First-principles data

RbAs3O8 (C2/c) by HSE06 → volume 14.6 Å³/atom
Hg3In (Pm-3m) by r2SCAN → volume 25.8 Å³/atom
Ag3BiSe3 (R3c) by r2SCAN+rVV10 → volume 24.1 Å³/atom
Mn2Pd7Sn3 (P-3m1) by r2SCAN → volume 16.3 Å³/atom